Calculated properties

Within r2SCAN meta-GGA, Al substituting for Sn in Cu2NiSnSe4 (space group I-4) (1 in 4) is found to have a DOS within ~0.4 eV of EF of 0.649 states/eV per atom. Within DFT (PBEsol), Gd1 Ni5 (space group P6/mmm, hexagonal) is found to have a DOS within ~0.4 eV of EF of 1.107 states/eV per atom, a spin polarisation near the Fermi level of -21.91 % and a max. atomic spin moment ms of 6.754 μB. Within r2SCAN meta-GGA, Fe substituting for Pt in Pt2Si3 (space group P63/mmc) (1 in 12) is found to have a DOS within ~0.4 eV of EF of 0.266 states/eV per atom. A free-standing 2D crystal of Mo1 Re1 S4 (+1.6% in-plane biaxial strain) was studied in DFT (PBEsol), where its DOS within ~0.4 eV of EF equals 0.450 states/eV per atom.